Simulation summary

1. tetragonal BiIn4Ag15 (space group P4/mmm): DFT (r2SCAN) cell length a 4.209 Å, c 21.20 Å